Computed values

DFT-PBE gives the (010) surface of WMo (Cmmm) (6.7 Å film) (remark: doubtful) a density of states within about 0.2 eV of the Fermi level of 0.924 states/eV per atom.